Calculated properties

Q: What does r2SCAN+rVV10 give for the band of the umbrella of CH3 bonded to C (2 modes per cell) at the reacting site after the step AlMe2(OiPr) → AlMe(OiPr)* + Me* on bare Mo(110) (1.1 nm² cell) (remark: such values missed their lab check in r2SCAN+rVV10; the product may have lower forms)?
A: The lowest harmonic normal-mode frequency within the band is 1376 cm⁻¹ and the highest harmonic frequency in the band is 1393 cm⁻¹.

Q: What does r2SCAN+rVV10 give for the band of the umbrella of CH3 bonded to Si (3 modes per cell) at the reacting site before the step O-SiMe3* + Al2Me6 → O-Al2Me5* + SiMe4 (earlier: SiMe3(NMe2) binds at O-H and loses NMe2 as HNMe2) on hydroxylated (101) face of α-cristobalite SiO2 with 4.9 OH nm⁻² present as single silanols (cell area 1.6 nm²) (remark: such values missed their lab check in r2SCAN+rVV10)?
A: The lowest harmonic normal-mode frequency within the band is 1268 cm⁻¹ and the highest harmonic frequency in the band is 1279 cm⁻¹.